DFT results

r²SCAN+rVV10 gives monoclinic In₃Se₂S₂ in C2/m a volume of 23.5 Å³/atom.

r2SCAN gives orthorhombic K₃SmO₃ in Imma a density of 3.59 g/cm³ and an energy above competing phases of 57 meV/atom.